According to HSE06 hybrid DFT, Ba3HfF10 in Cmcm has a calculated E_g (direct) of 8.95 eV, a calculated band gap including spin-orbit coupling of 8.94 eV and a calculated lowest direct bandgap including spin-orbit interaction of 8.94 eV.
At the r2SCAN+rVV10 level, the sodium lithium bromide Na₂LiBr₃ in Immm shows a calculated E_g (direct) of 5.15 eV.
According to HSE06 hybrid DFT, the cesium palladium protactinium selenide CsPdPaSe₃ in P2₁/m has a calculated E_g (direct) of 0.27 eV.
At the HSE06 hybrid DFT level, the barium samarium telluride BaSm₂Te₄ in Pnma (remark: 4f levels left out) shows a calculated E_g (direct) of 1.34 eV, a calculated band gap including spin-orbit coupling of 1.13 eV and a calculated lowest direct bandgap including spin-orbit interaction of 1.13 eV.